Computed values

Formula & Space group & Case & Theory & E$_{surf}$ [J/m^2] \\
\hline
SrNi$_2$Ge$_2$ & I4/mmm & (101) face, slab thickness = 3.8 Å & r2SCAN meta-GGA & 1.0 \\